DFT results

r2SCAN+rVV10 on r2SCAN geometries run on CoSi2 (cobalt silicide) [Fm-3m, #225], cleavage fracture on a (111) plane decorated with As_Si substitutional defects, fluorite-type structure, 2.05 As per nm² (1 per 4 primitive surface cells), charge-neutral cell, cleaved between atomic planes 1.53 Å apart, Si-terminated on both sides (remark: not checked against measurements) finished: change in unrelaxed cleavage energy per As atom with respect to the pristine crystal = -1.37 eV, rigid-block cohesive strength estimated at the separation of maximum traction in r2SCAN = 28.5 GPa, relative change in peak traction compared with the pure crystal, estimated at the r2SCAN peak opening = -10.6 %